First-principles data

When a Si atom (bonded to 4 Si at 2.38 to 2.47 Å; 0.9 Å into the Si from the interface) in a stack of SiO2 layer on the (001) surface of silicon is calculated with r2SCAN ΔSCF on HSE06 geometries (remark: atoms' shifts narrowly missed their lab check; one small model of the interface; the frozen core made Si's shifts 12% too large in test molecules), the ΔE_B(Si 2p) referenced to the average line position inside the silicon is 0.32 eV.